At the r2SCAN meta-GGA level, Re at the Σ11 (113)[1-10] symmetric tilt grain boundary in bcc Mo (substituting for Mo 1.5 Å from the boundary plane, one solute atom per 0.99 nm²) (remark: this method missed its lab check) shows a ΔE_seg (bulk Mo substitutional reference, negative = exothermic segregation) of -0.26 eV.